DFT results

| formula | space group | case | experimental value | theory | result |
|---|---|---|---|---|---|
| Sn2Si3Ge5 | C2 | neutral Ge interstitial, 30-atom cell | - | r²SCAN+rVV10 | calculated largest Eg near the Fermi energy 0.570 eV; calculated ε(lowest unoccupied) − ε(highest occupied) 0.000 eV |
| Sb2Se2Te | R-3m | - | a = 4.12, c = 29.5 Å (hexagonal, single crystal, approximate, end of single-phase solid solution range) | r²SCAN+D3(BJ) | a-axis lattice constant 4.114 Å; lattice parameter c 29.42 Å; theoretical density 6.114 g/cc; average nearest-neighbour interatomic distance 2.874 Å; average interlayer spacing 9.805 Å |